Calculations on tetragonal AlScMgTe4 (space group No. 82) (+0.5% uniaxial strain parallel to [110]) with SevenNet-0 (machine-learned potential) yield an energy relative to the unstrained cell of 0.088 meV/atom and a uniaxial stress, positive in tension of 0.158 GPa.
Calculations on orthorhombic IrBaO2 (space group No. 63) ((010) in-plane biaxial strain of +2%, no out-of-plane cell relaxation) with r²SCAN+SOC (remark: doubtful) yield an energy relative to the unstrained cell of 8.506 meV/atom.
With PET-OMat-S+D3(BJ) (machine-learned potential), we obtain for K5AgO2Se (space group P4/mmm) (+2% uniaxial strain along [001], other dimensions held) an energy relative to the unstrained cell of 2.090 meV/atom and a uniaxial stress, positive in tension of 1.090 GPa.
Calculations on monoclinic ordered GeSe0.25Te0.75 (space group No. 8) (shear strain of +5.4% between the [010] and [001] directions) with PET-MAD-S 1.6 (machine-learned potential) yield an energy relative to the unstrained cell of 11.54 meV/atom and a shear stress of 2.504 GPa.
With DFT (r2SCAN), we obtain for cubic AlCoMnTa (space group No. 216) ((110)-plane biaxial strain: +2.4%) an energy relative to the unstrained cell of 20.25 meV/atom and a mean in-plane stress, positive in tension of 10.05 GPa.
With EAM (force field), we obtain for monoclinic Al4Cu2Co (space group No. 12) ((001) in-plane biaxial strain of +3%, no out-of-plane cell relaxation) (remark: doubtful: it relaxed to a cell whose proportions differ from the given one's by over 8%) an energy relative to the unstrained cell of 18.59 meV/atom and a mean in-plane stress, positive in tension of 6.576 GPa.
Calculations on ScNi2Si3 (space group I4/mmm) (+2% uniaxial strain along [100]) with PET-MAD-S 1.6 (machine-learned potential) yield an energy relative to the unstrained cell of 3.102 meV/atom and a uniaxial stress, positive in tension of 3.550 GPa.
With rev-vdW-DF2, we obtain for orthorhombic ordered InTe0.5S0.5 (space group No. 46) ((001)-plane biaxial strain: -1.2%) an energy relative to the unstrained cell of 1.442 meV/atom and a mean in-plane stress, positive in tension of -0.649 GPa.
With PET-OMAD-S (machine-learned potential), we obtain for tetragonal ordered Zr0.8Ti0.2Mg (space group No. 123) ((001)-plane biaxial strain: +2%) an energy relative to the unstrained cell of 1.809 meV/atom and a mean in-plane stress, positive in tension of 0.747 GPa.
Calculations on trigonal barium tetragermanate (space group No. 150) ((11-20) in-plane biaxial strain of +1.6%, no out-of-plane cell relaxation) with rigid-ion Morse (force field) yield an energy relative to the unstrained cell of 4.218 meV/atom and a mean in-plane stress, positive in tension of 2.925 GPa.
With PBEsol+D3, we obtain for rutile stannic oxide (shear strain of +1.5% between the [110] and [001] directions) an energy relative to the unstrained cell of 0.673 meV/atom and a shear stress of 1.167 GPa.
Calculations on orthorhombic lithium trisilicate (space group No. 57) (-0.8% uniaxial strain parallel to [100]) with r²SCAN+rVV10 yield an energy relative to the unstrained cell of 0.210 meV/atom and a uniaxial stress, positive in tension of -0.699 GPa.